DFT results

| Formula | Case | Functional | Remark | Ferroelectric modulation of the two-interface mean electron barrier (P↑ minus P↓) [eV] | Excess energy of the P↑ state over the P↓ state [J/m²] |
|---|---|---|---|---|---|
| shorted parallel-plate capacitor made of (0001)-oriented WZ Al0.67Sc0.33N and (111)-oriented, titanium-terminated TiN electrodes | 8 cation planes thick, ordered alloy with zigzag chains of the rarer cation, rock-salt TiN strained to fit the film, abrupt single-domain model, with Ru in place of the metal of the electrode's first plane at its top interface | RPBE on r2SCAN+rVV10 geometries | not checked against measurements; the electrode is strained by up to 5.6%; an electrode reconstructed | -0.42 | -1.58 |